GGA-PBEsol gives a neutral Al-on-P antisite defect (AlP) (next to 3 Al and 1 In) in InAl4P3As2 (R3m, no. 160) (40-site supercell) (remark: doubtful) a calculated maximum bandgap in the neighbourhood of the Fermi energy of 0.229 eV.